Simulation summary

crystal; space group; case; functional; mean atomic volume [Å^3/atom]
ordered Sn0.6Si0.1Ge0.3; Imm2; at 0.5 GPa; DFT (r2SCAN); 29.5